Relaxed structures from a DFT study of Nb on Si's site in SiGe (F-43m)

They can include metastable forms and reference structures, such as a clean host or a free molecule. Learned potentials proposed many of the starting structures, and made any amorphous part.

A periodic cell (Ge128NbSi127, charge +1), relaxed in r2SCAN:
256
Lattice="-11.0935 11.0935 11.0935 11.0935 -11.0935 11.0935 11.0935 11.0935 -11.0935" pbc="T T T"
Si 9.718 9.708 -9.708
Si 9.718 6.932 -6.931
Si 6.95 9.7 -6.94
Ge 8.33 11.088 -5.552
Ge 5.615 8.27 -5.537
Ge 11.099 8.32 -5.541
Si 4.164 4.17 -4.163
Si 12.482 6.929 -4.156
Si 9.716 9.711 -4.156
Si 6.929 12.466 -4.174
Si 6.982 6.91 -4.147
Ge 5.498 11.06 -2.862
Ge 5.555 5.55 -2.775
Ge 11.098 5.538 -2.768
Ge 16.627 5.535 -2.765
Ge 8.338 8.318 -2.767
Ge 13.86 8.318 -2.766
Ge 2.811 13.861 -2.779
Ge 8.314 13.86 -2.78
Ge 5.549 16.623 -2.782
Si 15.258 1.383 -1.376
Si 12.485 4.149 -1.382
Si 6.936 4.157 -1.39
Si 4.159 6.941 -1.4
Si 9.721 6.933 -1.381
Si 15.246 6.928 -1.382
Si 1.404 9.696 -1.398
Si 6.906 9.704 -1.427
Si 4.174 12.44 -1.407
Si 4.158 18.014 -1.4
Ge 13.888 -0.014 0.019
Ge 11.098 2.749 -0.003
Ge 5.534 2.781 -0.012
Ge 16.649 2.771 0.004
Ge 8.319 5.549 -0.006
Ge 13.867 5.534 0.009
Ge 2.773 5.555 -0.012
Ge 0.005 8.325 -0.002
Ge 5.545 8.321 -0.012
Ge 11.098 8.319 0.008
Ge 2.775 11.088 -0.002
Ge 8.302 11.093 -0.026
Ge 0.001 13.87 0.015
Ge 5.549 13.857 -0.016
Ge 2.775 16.625 -0.014
Ge 0.008 19.417 -0.001
Si 9.701 -1.356 1.412
Si 1.388 1.39 1.382
Si 6.904 1.365 1.362
Si 12.471 1.358 1.406
Si 18.076 1.4 1.363
Si 15.252 4.146 1.394
Si -1.372 4.165 1.387
Si 4.153 4.164 1.382
Si 9.732 4.167 1.367
Si 1.394 6.937 1.385
Si 6.935 6.937 1.381
Si 12.487 6.932 1.391
Si -1.387 9.703 1.39
Si 4.169 9.706 1.385
Si 9.695 9.71 1.372
Si 1.39 12.473 1.388
Si 6.94 12.483 1.379
Si 4.158 15.239 1.374
Si -1.386 15.258 1.396
Si 1.386 18.017 1.378
Ge 16.708 0.009 2.724
Ge 8.261 2.818 2.7
Ge 8.322 -2.773 2.775
Ge 11.163 -0.081 2.833
Ge 0.005 0.005 2.774
Ge 5.527 0 2.774
Ge 13.878 2.733 2.775
Ge -2.755 2.779 2.772
Ge 2.767 2.781 2.771
Ge 11.098 5.545 2.779
Ge 16.639 5.534 2.775
Ge 0.005 5.554 2.773
Ge 5.538 5.556 2.763
Ge -2.775 8.315 2.777
Ge 2.778 8.323 2.771
Ge 8.319 8.323 2.769
Ge 0.003 11.086 2.775
Ge 5.553 11.098 2.77
Ge 11.084 11.096 2.765
Ge -2.764 13.859 2.779
Ge 2.776 13.861 2.772
Ge 0.008 16.639 2.777
Ge 5.542 16.635 2.765
Ge -2.756 19.412 2.772
Ge 2.769 19.411 2.771
Ge 13.968 -2.53 3.016
Si 6.914 -1.398 4.149
Si 15.206 1.241 4.114
Si 12.497 4.148 4.15
Si 9.701 -4.135 4.191
Si 1.387 -1.383 4.164
Si -1.377 1.39 4.165
Si 4.147 1.391 4.161
Si 9.615 1.481 4.173
Si 18 4.119 4.157
Si 1.386 4.167 4.164
Si 6.916 4.174 4.171
Si -1.399 6.919 4.163
Si 4.158 6.938 4.166
Si 9.706 6.937 4.157
Si -4.159 9.706 4.163
Si 1.385 9.697 4.163
Si 6.934 9.709 4.16
Si -1.379 12.472 4.163
Si 4.16 12.474 4.16
Si -4.144 15.247 4.164
Si 1.391 15.247 4.16
Si 6.928 15.249 4.152
Si 4.152 18.018 4.152
Ge 13.783 -0.566 4.982
Nb 11.197 -0.109 5.438
Ge 13.887 -5.528 5.533
Ge 5.527 -2.774 5.547
Ge 11.163 -2.714 5.466
Ge 16.591 2.685 5.513
Ge 5.521 2.788 5.548
Ge -2.792 5.52 5.547
Ge 13.869 5.544 5.542
Ge 8.299 5.571 5.545
Ge -0.009 8.311 5.55
Ge 5.541 8.33 5.548
Ge 11.097 8.321 5.54
Ge -2.771 11.09 5.55
Ge 2.772 11.087 5.548
Ge 8.322 11.096 5.544
Ge -5.545 13.871 5.546
Ge 0.011 13.856 5.548
Ge 5.547 13.862 5.546
Ge -2.747 16.623 5.547
Ge 2.773 16.635 5.549
Ge 2.765 0.013 5.56
Ge 8.225 0.027 5.574
Ge 0.002 2.782 5.556
Ge 11.046 2.863 5.574
Ge 2.766 5.557 5.552
Ge -5.54 8.317 5.552
Si 15.206 -1.433 6.788
Si 6.904 -4.185 6.912
Si 12.471 -4.142 6.906
Si 4.147 -1.386 6.938
Si 12.47 1.389 6.936
Si 15.267 4.139 6.894
Si -1.387 4.163 6.945
Si 4.147 4.177 6.947
Si -4.153 6.926 6.937
Si 1.381 6.939 6.945
Si 6.918 6.949 6.944
Si 12.483 6.934 6.926
Si -1.387 9.703 6.938
Si 4.156 9.709 6.941
Si 9.714 9.71 6.925
Si -4.161 12.48 6.931
Si 1.391 12.471 6.937
Si 6.932 12.477 6.933
Si -1.371 15.241 6.934
Si 4.156 15.244 6.932
Si 9.615 -1.374 7.028
Si 1.387 1.411 6.958
Si 6.888 1.426 6.973
Si 9.657 4.204 6.969
Ge 11.098 -5.55 8.296
Ge 13.878 -2.773 8.28
Ge 0.002 0.009 8.329
Ge 5.521 0.001 8.335
Ge 8.291 2.799 8.346
Ge -0.001 5.558 8.34
Ge 5.531 5.561 8.333
Ge 11.094 5.561 8.324
Ge -2.763 8.313 8.334
Ge 2.769 8.325 8.332
Ge 8.329 8.326 8.313
Ge -5.547 11.092 8.316
Ge 0.003 11.087 8.325
Ge 5.549 11.092 8.324
Ge -2.773 13.865 8.315
Ge 2.777 13.856 8.325
Ge 8.32 13.862 8.319
Ge 8.261 -2.848 8.365
Ge 11.046 0.027 8.41
Ge 2.766 2.811 8.358
Si 6.936 -6.937 9.705
Si 12.485 -6.929 9.697
Si 9.732 -4.18 9.714
Si 1.386 -1.383 9.714
Si 6.916 -1.376 9.721
Si -1.387 1.398 9.711
Si 4.147 1.4 9.724
Si 12.464 4.143 9.69
Si -4.153 4.158 9.705
Si 6.912 4.183 9.73
Si -1.367 6.949 9.742
Si 4.153 6.948 9.728
Si 9.707 6.942 9.712
Si -9.703 9.706 9.701
Si -4.165 9.699 9.703
Si 1.391 9.715 9.725
Si 6.95 9.711 9.701
Si -6.937 12.478 9.697
Si -1.391 12.475 9.701
Si 9.657 1.422 9.751
Si 1.391 4.219 9.766
Ge 11.098 -8.315 11.085
Ge 8.319 -5.553 11.096
Ge 5.538 -2.784 11.103
Ge 2.766 0.005 11.104
Ge 8.299 -0.002 11.118
Ge -0.001 2.793 11.105
Ge 5.532 2.786 11.108
Ge -2.77 5.553 11.1
Ge 8.327 5.553 11.1
Ge -5.551 8.311 11.088
Ge 0.023 8.347 11.146
Ge 5.571 8.32 11.083
Ge -8.321 11.095 11.089
Ge -2.778 11.092 11.086
Ge 8.347 11.094 11.077
Ge 2.761 5.643 11.191
Si 6.935 -4.166 12.484
Si 4.158 -1.381 12.485
Si 1.382 1.397 12.486
Si 6.918 1.396 12.496
Si -1.367 4.195 12.497
Si 4.153 4.18 12.495
Si -4.164 6.934 12.482
Si 6.944 6.936 12.483
Si -6.941 9.699 12.472
Si 4.215 9.701 12.482
Si 1.441 7.106 12.653
Ge 2.778 -2.776 13.871
Ge 5.541 0.001 13.878
Ge -2.763 2.787 13.861
Ge 2.769 2.785 13.872
Ge 5.571 5.536 13.867
Ge 0.023 5.599 13.894
Si 1.385 -1.384 15.244
Si -1.387 1.391 15.25
Si 4.215 6.935 15.248
Si 4.169 -4.162 15.253
Si 4.156 1.394 15.256
Si 1.391 4.178 15.262
Ge 2.772 0.001 16.634
Ge 0.003 2.778 16.634
Ge -2.779 5.538 16.639
Si 4.16 -1.387 18.021
Si 1.391 1.39 18.018
Si -1.391 4.154 18.022
Ge 2.776 -2.775 19.408
Ge 0.011 0.001 19.403
Ge 2.778 2.778 19.403
Si -1.371 1.387 20.788

A periodic cell (Ge128NbSi127, charge +1), relaxed in HSE06:
256
Lattice="-11.1025 11.1025 11.1025 11.1025 -11.1025 11.1025 11.1025 11.1025 -11.1025" pbc="T T T"
Si 9.713 9.72 -9.715
Ge 8.325 8.334 -8.326
Si 9.71 6.95 -6.931
Si 6.938 9.72 -6.938
Ge 5.552 8.324 -5.553
Ge 11.107 8.328 -5.55
Ge 8.344 11.101 -5.565
Ge 8.326 5.554 -5.548
Si 4.157 4.166 -4.159
Si 9.71 4.172 -4.152
Si 6.938 6.941 -4.161
Si 12.491 6.903 -4.199
Si 4.169 9.722 -4.17
Si 9.721 9.715 -4.164
Si 6.968 12.499 -4.188
Si 4.172 15.275 -4.174
Ge 2.772 2.776 -2.773
Ge 8.325 2.776 -2.768
Ge 5.552 5.549 -2.778
Ge 16.642 5.54 -2.794
Ge 11.107 5.552 -2.774
Ge 8.336 8.323 -2.779
Ge 13.877 8.304 -2.798
Ge 5.599 11.092 -2.82
Ge 2.795 8.355 -2.747
Si 4.25 12.525 -1.462
Si 4.154 1.391 -1.378
Si 9.713 1.387 -1.382
Si 15.263 1.391 -1.388
Si 6.938 4.164 -1.382
Si 12.493 4.161 -1.388
Si 18.034 4.166 -1.397
Si 4.169 6.932 -1.38
Si 9.721 6.938 -1.387
Si 15.268 6.932 -1.397
Si 6.954 9.711 -1.391
Si 12.493 9.701 -1.401
Si 1.39 9.764 -1.337
Ge 2.772 0 0.006
Ge 8.326 -0.001 0.005
Ge 13.874 0.005 0
Ge 19.428 0.004 -0.001
Ge 5.551 2.774 0.004
Ge 11.107 2.772 0
Ge 16.654 2.779 -0.002
Ge 2.776 5.544 0
Ge 8.344 5.537 -0.001
Ge 13.881 5.552 -0.002
Ge 0.011 8.324 0.011
Ge 5.599 8.282 -0.01
Ge 11.106 8.326 -0.001
Ge 3.03 11.095 -0.007
Ge 8.333 11.101 -0.001
Ge 5.565 13.891 0
Ge 2.788 16.668 0
Nb 0.872 11.974 0.874
Si 4.161 -1.389 1.392
Si 15.256 -1.378 1.391
Si 1.386 1.39 1.387
Si 6.938 1.385 1.392
Si 12.488 1.386 1.39
Si 18.04 1.391 1.386
Si 4.164 4.16 1.392
Si 9.724 4.154 1.391
Si 15.275 4.173 1.386
Si 1.394 6.929 1.395
Si 6.968 6.913 1.397
Si 12.493 6.938 1.386
Si 4.25 9.639 1.423
Si 9.719 9.714 1.387
Si -1.337 9.765 1.39
Si 6.941 12.485 1.383
Si 4.06 15.163 1.376
Si 1.382 18.044 1.383
Ge 2.507 13.609 2.508
Ge 13.874 -2.774 2.776
Ge 0.005 0 2.773
Ge 5.551 -0.003 2.78
Ge 11.095 -0.007 2.775
Ge 16.653 0.003 2.774
Ge -2.775 2.776 2.773
Ge 2.78 2.773 2.781
Ge 8.328 2.772 2.777
Ge 13.882 2.78 2.773
Ge -0.001 5.544 2.777
Ge 5.556 5.543 2.778
Ge 11.105 5.551 2.774
Ge 2.78 8.308 2.781
Ge 8.334 8.325 2.777
Ge -2.747 8.356 2.795
Ge 5.565 11.102 2.789
Ge 8.321 13.876 2.774
Ge 5.485 16.588 2.752
Ge -0.001 16.668 2.789
Ge 2.773 19.425 2.774
Ge -0.007 11.095 3.032
Si 4.06 12.477 4.061
Si 1.375 15.163 4.061
Si 6.911 15.251 4.149
Si 4.148 18.014 4.149
Si 15.26 -4.16 4.167
Si 1.391 -1.389 4.162
Si 6.932 -1.398 4.166
Si 12.484 -1.39 4.164
Si -1.379 1.391 4.155
Si 4.172 1.386 4.173
Si 9.712 1.382 4.164
Si 15.267 1.391 4.16
Si -4.161 4.166 4.158
Si 1.391 4.16 4.166
Si 6.942 4.158 4.167
Si 12.493 4.165 4.16
Si -1.381 6.932 4.17
Si 4.172 6.928 4.174
Si 9.72 6.938 4.165
Si -4.171 9.722 4.17
Si 6.949 9.71 4.172
Si -4.175 15.275 4.173
Si 1.422 9.639 4.252
Si -1.464 12.526 4.252
Ge 5.54 -2.795 5.541
Ge 13.878 -0.001 5.544
Ge 11.102 2.776 5.545
Ge 16.658 2.777 5.544
Ge 8.324 5.552 5.55
Ge 13.879 5.556 5.544
Ge 11.1 8.344 5.538
Ge 5.485 13.853 5.487
Ge 2.751 16.588 5.487
Ge 13.875 -5.536 5.567
Ge 11.097 -2.775 5.555
Ge 2.779 -0.003 5.552
Ge 8.327 -0.005 5.555
Ge 0.003 2.774 5.552
Ge 5.567 2.773 5.568
Ge -2.779 5.549 5.553
Ge 2.777 5.543 5.557
Ge -5.554 8.324 5.553
Ge -0.011 8.282 5.6
Ge 5.554 8.327 5.555
Ge -2.821 11.092 5.6
Ge 2.788 11.102 5.566
Ge 8.327 11.108 5.552
Ge -0.001 13.891 5.566
Si 6.932 -4.17 6.933
Si 4.165 -1.398 6.933
Si 9.713 -1.39 6.945
Si 1.39 1.385 6.939
Si 12.496 1.394 6.93
Si -1.383 4.164 6.939
Si 4.166 4.158 6.943
Si 9.722 4.169 6.933
Si -4.162 6.941 6.94
Si 6.941 6.939 6.942
Si 12.499 6.968 6.914
Si -6.939 9.72 6.939
Si 9.715 9.721 6.938
Si 1.382 12.484 6.942
Si 6.902 12.491 6.903
Si 4.148 15.251 6.912
Si 12.486 -4.141 6.962
Si 6.962 1.384 6.963
Si 1.396 6.913 6.969
Si -1.392 9.711 6.955
Si 4.171 9.71 6.951
Si -4.19 12.499 6.969
Ge 11.097 -5.549 8.328
Ge 8.323 -2.779 8.324
Ge 0.003 -0.001 8.327
Ge 5.554 -0.005 8.328
Ge 11.113 0.01 8.326
Ge -2.769 2.776 8.326
Ge 2.776 2.772 8.329
Ge 13.883 2.781 8.309
Ge -0.002 5.537 8.345
Ge -5.549 5.554 8.328
Ge 5.549 5.552 8.325
Ge 11.092 5.599 8.283
Ge -8.327 8.334 8.326
Ge -2.781 8.323 8.337
Ge 2.776 8.325 8.335
Ge 8.322 8.337 8.324
Ge -5.566 11.101 8.345
Ge -0.002 11.101 8.334
Ge 5.551 11.108 8.328
Ge 2.773 13.876 8.323
Ge 8.303 13.878 8.304
Ge 8.355 2.795 8.356
Si 12.525 4.251 9.64
Si 12.484 -6.939 9.713
Si 9.712 -4.159 9.714
Si 6.943 -1.39 9.714
Si -1.383 1.387 9.714
Si 4.163 1.382 9.713
Si -4.153 4.171 9.711
Si 1.39 4.154 9.725
Si 6.932 4.169 9.723
Si -6.932 6.95 9.711
Si -1.388 6.938 9.722
Si 4.164 6.938 9.721
Si 9.711 6.955 9.712
Si -9.716 9.72 9.714
Si -4.166 9.715 9.722
Si 1.386 9.714 9.721
Si 6.937 9.721 9.716
Si 9.7 12.493 9.701
Si 9.764 1.39 9.766
Ge 11.095 -8.328 11.096
Ge 8.327 -5.549 11.098
Ge 5.553 -2.776 11.099
Ge 2.774 -0.007 11.096
Ge 8.324 0.011 11.114
Ge -0.001 2.772 11.108
Ge 5.544 2.776 11.103
Ge 11.095 3.029 11.096
Ge -2.776 5.552 11.108
Ge 2.773 5.551 11.106
Ge 8.282 5.599 11.093
Ge -5.551 8.328 11.108
Ge -0.002 8.326 11.107
Ge 5.537 8.344 11.102
Ge 11.101 8.334 11.102
Si 9.712 -6.939 12.485
Si 6.962 -4.14 12.488
Si 4.162 -1.39 12.485
Si 1.389 1.386 12.489
Si 6.928 1.394 12.497
Si -1.39 4.161 12.494
Si 4.159 4.165 12.494
Si 9.639 4.251 12.526
Si -4.201 6.903 12.492
Si 1.384 6.938 12.494
Si 6.913 6.968 12.5
Si -1.403 9.701 12.494
Ge 5.566 -5.536 13.877
Ge 2.775 -2.774 13.875
Ge -0.001 0.005 13.876
Ge 5.543 -0.001 13.879
Ge 2.772 2.78 13.883
Ge 8.308 2.781 13.884
Ge -0.003 5.552 13.882
Ge 5.543 5.556 13.88
Ge -2.799 8.304 13.878
Si 4.165 -4.16 15.261
Si 1.39 -1.378 15.257
Si -1.39 1.391 15.264
Si 4.159 1.391 15.268
Si 1.385 4.173 15.276
Si -1.398 6.933 15.269
Ge -2.795 5.54 16.643
Ge 2.773 0.003 16.654
Ge -0.003 2.779 16.655
Ge 5.543 2.777 16.659
Si 1.385 1.391 18.041
Si -1.398 4.166 18.036
Ge -0.002 0.004 19.429

A periodic cell (Ge128NbSi127, net moment 1 μB), relaxed in HSE06:
256
Lattice="-11.1025 11.1025 11.1025 11.1025 -11.1025 11.1025 11.1025 11.1025 -11.1025" pbc="T T T"
Si 9.715 9.713 -9.715
Ge 8.328 8.326 -8.328
Si 9.715 6.938 -6.939
Si 15.263 6.939 -6.936
Si 6.941 9.714 -6.942
Ge 8.327 5.55 -5.551
Ge 8.337 11.101 -5.563
Ge 13.878 5.576 -5.52
Ge 11.102 8.327 -5.55
Si 4.162 4.163 -4.164
Si 9.712 4.165 -4.157
Si 15.267 4.166 -4.155
Si 6.939 6.938 -4.164
Si 9.714 9.715 -4.164
Si 6.955 12.492 -4.183
Si 12.487 6.956 -4.144
Ge 2.774 2.776 -2.775
Ge 8.324 2.777 -2.77
Ge 13.878 2.776 -2.771
Ge 5.551 5.55 -2.776
Ge 11.101 5.554 -2.77
Ge 8.327 8.326 -2.776
Ge 5.575 11.101 -2.807
Ge 5.549 16.652 -2.776
Si 4.156 1.389 -1.381
Si 9.713 1.388 -1.385
Si 15.266 1.387 -1.386
Si 1.387 4.164 -1.388
Si 6.937 4.164 -1.385
Si 12.489 4.164 -1.386
Si 4.161 6.939 -1.391
Si 9.713 6.94 -1.385
Si 6.939 9.716 -1.391
Si 4.193 12.488 -1.428
Si 6.937 15.264 -1.388
Si 4.161 18.04 -1.388
Ge 2.848 11.028 -0.097
Ge 2.772 -0.001 0.003
Ge 8.325 0 0.001
Ge 13.877 0 0.001
Ge 19.431 -0.001 0.002
Ge 0.002 2.777 0.003
Ge 5.549 2.776 0.002
Ge 11.103 2.775 0.001
Ge 16.654 2.775 0.001
Ge 8.33 5.547 0.001
Ge 2.775 5.552 -0.001
Ge 13.877 5.552 0.001
Ge 0.005 8.327 -0.003
Ge 5.561 8.315 -0.001
Ge 11.101 8.329 0.002
Ge 8.325 11.102 -0.001
Ge 5.55 13.872 -0.003
Ge 2.769 16.653 -0.003
Si 4.161 -1.389 1.388
Si 9.716 -1.386 1.387
Si 15.263 -1.386 1.388
Si 1.387 1.388 1.388
Si 6.937 1.388 1.388
Si 12.49 1.387 1.388
Si 18.042 1.388 1.388
Si -1.387 4.165 1.388
Si 4.161 4.165 1.388
Si 9.716 4.161 1.389
Si 15.263 4.161 1.387
Si 1.387 6.938 1.388
Si 6.945 6.932 1.389
Si 12.49 6.94 1.388
Si 4.177 9.7 1.392
Si 9.713 9.716 1.388
Nb 1.387 12.489 1.387
Si 6.939 12.49 1.388
Si 4.176 15.279 1.383
Si 1.387 18.042 1.388
Ge 2.775 -2.776 2.777
Ge 8.329 -2.773 2.775
Ge 0.002 -0.001 2.773
Ge 5.549 -0.001 2.774
Ge 11.102 0 2.775
Ge 16.654 0 2.775
Ge -2.775 2.776 2.774
Ge 2.772 2.777 2.773
Ge 8.325 2.775 2.775
Ge 13.877 2.775 2.775
Ge 16.65 5.548 2.775
Ge -0.001 5.552 2.777
Ge 5.549 5.552 2.775
Ge 11.102 5.552 2.775
Ge 2.769 8.327 2.778
Ge 8.325 8.328 2.775
Ge 5.55 11.108 2.778
Ge -2.777 13.872 2.778
Ge 0.005 16.653 2.778
Ge -0.073 11.03 2.874
Ge 2.846 13.95 2.873
Si 1.387 -1.389 4.164
Si 6.937 -1.389 4.161
Si 12.489 -1.389 4.161
Si -1.382 1.388 4.157
Si 4.156 1.387 4.157
Si 9.713 1.387 4.161
Si 15.266 1.388 4.161
Si -4.163 4.164 4.161
Si 1.387 4.164 4.165
Si 6.936 4.164 4.16
Si 12.49 4.164 4.161
Si -1.387 6.939 4.167
Si 4.161 6.94 4.164
Si 9.713 6.941 4.16
Si -4.165 9.716 4.167
Si 1.385 9.683 4.205
Si 6.937 9.716 4.164
Si -1.42 12.489 4.204
Si 4.193 12.491 4.204
Si -4.163 15.264 4.164
Si 1.388 15.297 4.204
Si 6.938 15.264 4.166
Ge 11.101 -2.778 5.546
Ge 16.656 -2.779 5.546
Ge 8.323 -0.002 5.546
Ge 13.878 -0.001 5.547
Ge 5.54 2.776 5.54
Ge 11.101 2.776 5.547
Ge 16.655 2.776 5.546
Ge 8.323 5.554 5.546
Ge 13.878 5.553 5.546
Ge 11.101 8.337 5.54
Ge 8.326 -5.551 5.552
Ge 5.551 -2.776 5.552
Ge 2.774 0 5.551
Ge 0 2.776 5.551
Ge -2.777 5.55 5.552
Ge 2.775 5.551 5.553
Ge -5.553 8.326 5.552
Ge -0.002 8.302 5.583
Ge 5.549 8.328 5.552
Ge -2.801 11.101 5.583
Ge 2.776 11.101 5.563
Ge 8.326 11.103 5.553
Ge -5.553 13.878 5.553
Ge -0.003 13.88 5.563
Ge 5.575 13.879 5.582
Si 9.714 -6.94 6.94
Si 6.939 -4.163 6.94
Si 12.487 -4.181 6.92
Si 4.162 -1.388 6.94
Si 9.712 -1.39 6.933
Si 15.268 -1.391 6.93
Si 1.387 1.388 6.939
Si 6.922 1.385 6.92
Si 12.489 1.387 6.932
Si -1.388 4.163 6.94
Si 4.162 4.162 6.939
Si 9.711 4.166 6.93
Si 15.267 4.165 6.933
Si -4.165 6.938 6.94
Si 6.937 6.94 6.938
Si 12.492 6.955 6.92
Si -6.94 9.715 6.94
Si -1.391 9.712 6.948
Si 4.164 9.713 6.946
Si 9.714 9.715 6.939
Si 1.387 12.49 6.946
Si 1.39 6.922 6.959
Si -4.181 12.493 6.959
Si 6.955 12.488 6.958
Ge 8.337 -8.326 8.338
Ge 11.102 -5.552 8.325
Ge 5.553 -5.549 8.332
Ge 2.776 -2.765 8.338
Ge 8.327 -2.775 8.327
Ge 13.879 -2.801 8.295
Ge -0.001 0.001 8.327
Ge 5.55 0 8.325
Ge 11.1 -0.002 8.316
Ge -2.776 2.775 8.325
Ge 2.775 2.775 8.327
Ge 8.302 2.776 8.295
Ge 13.878 2.777 8.316
Ge -0.002 5.54 8.339
Ge 5.55 5.552 8.326
Ge 11.1 5.576 8.295
Ge -2.779 8.324 8.332
Ge 2.776 8.324 8.333
Ge 8.325 8.327 8.326
Ge -5.563 11.102 8.339
Ge -0.002 11.102 8.332
Ge 5.553 11.101 8.332
Si 9.72 -9.716 9.721
Si 6.941 -6.939 9.718
Si 4.163 -4.161 9.718
Si 9.715 -4.163 9.715
Si 1.386 -1.382 9.721
Si 6.939 -1.387 9.715
Si 12.492 -1.419 9.674
Si -1.389 1.388 9.714
Si 4.163 1.387 9.714
Si 9.683 1.389 9.674
Si 1.388 4.157 9.721
Si 6.938 4.162 9.711
Si 12.487 4.194 9.674
Si -1.389 6.936 9.718
Si 4.163 6.937 9.718
Si 9.715 6.939 9.711
Si -9.715 9.714 9.714
Si -4.167 9.714 9.718
Si 1.387 9.713 9.717
Si 6.94 9.714 9.718
Ge 11.028 2.849 11.005
Ge 8.328 -5.551 11.103
Ge 5.551 -2.774 11.103
Ge 2.776 0.003 11.105
Ge 8.326 0.006 11.1
Ge -0.002 2.772 11.105
Ge 5.551 2.775 11.101
Ge -2.778 5.549 11.103
Ge 2.775 5.549 11.104
Ge 8.315 5.562 11.101
Ge -5.554 8.326 11.103
Ge -0.001 8.325 11.104
Ge 5.547 8.33 11.104
Ge 11.102 8.326 11.101
Si 6.932 -4.17 12.489
Si 4.164 -1.387 12.491
Si 9.701 -1.401 12.486
Si 1.387 1.387 12.49
Si 6.937 1.387 12.49
Si -1.39 4.162 12.491
Si 4.164 4.161 12.49
Si 9.699 4.178 12.495
Si -4.159 6.945 12.489
Si 1.387 6.937 12.491
Si 6.932 6.945 12.492
Ge 2.775 -2.774 13.877
Ge 8.316 -2.786 13.88
Ge -0.002 0.003 13.876
Ge 5.551 0 13.88
Ge -2.777 2.775 13.88
Ge 2.776 2.772 13.876
Ge -0.001 5.549 13.877
Ge 5.551 5.549 13.878
Ge -5.542 5.561 13.879
Ge 2.775 8.325 13.877
Si 4.163 -4.162 15.264
Si 1.388 -1.382 15.26
Si -1.389 1.387 15.267
Si 4.163 1.388 15.267
Si 1.386 4.156 15.26
Si -1.389 6.937 15.263
Si 4.163 6.936 15.263
Ge 2.776 5.54 16.642
Ge 2.775 0 16.654
Ge -0.001 2.775 16.654
Si 1.387 1.388 18.042
Ge 2.774 -2.776 19.428
Ge 0 0 19.43
